{"formula": "HfZrSn2Te8", "case": "sheet, +1.5% biaxial strain in its plane", "xc": "DFT (LDA)", "work function [eV]": 5.42}
{"formula": "cubic KTaO₃", "xc": "SevenNet-l3i5 (machine-learned potential)", "lowest optical phonon at the zone centre (negative if imaginary) [cm⁻¹]": -59.66}
{"formula": "SmSI-type HfNCl", "xc": "PBE+D3(BJ)", "lowest optical phonon at the zone centre (negative if imaginary) [cm⁻¹]": 105.2, "mean electronic relative permittivity": 5.186}
{"formula": "Ge₇C", "sg": "P3m1", "xc": "DFT (r2SCAN)", "density of states within about 0.2 eV of the Fermi level [states/eV per atom]": 0.061}